Within r2SCAN+rVV10, Cs4HgBi2 (P21/m) is found to have a volume per atom of 48.9 Å³/atom.
Sc6ZrGe (scandium zirconium germanide) (P-6m2) was studied in r²SCAN, where its volume per atom equals 22.7 Å³/atom.